First-principles data

1. AlGa2ScO6 [R3]: BLYP electron effective mass m* 0.37 m_0